DFT results

Task: estimate the r2SCAN+rVV10 result for the etch step (*O)2SiF2 + HCl(g) + H2O(g) → (*O)SiClF2 + *OH + H2O(g) (HCl breaking the Si-O back bond, with H2O as the proton's relay; once the site has reacted with 1 HF) on amorphous SiO2 slab with an areal density of 4.1 OH per nm² (Si site with initial d(Si–F) = 1.57, 1.58 Å and d(Si–O) = 1.59, 1.61 Å, 1.45 nm² supercell) (remark: one patch of a glass that a learned potential made; one site of one small amorphous model; the surface is metastable, as it has a lower form).
Answer: lower bound on the barrier's imaginary frequency along the reaction coordinate at the transition state 44 cm^-1

Q: What does r2SCAN+rVV10 give for the etch step (*Si)SiF3 → *SiF + SiF2(g) (SiF2 leaving; once the site has reacted with 2 F2) on Si(110):F (1 F per top Si) (in-plane cell area of 1.25 nm²) (remark: so low a frequency is only rough)?
A: The lower limit for the imaginary reaction-coordinate frequency of the activated complex is 169 cm^-1.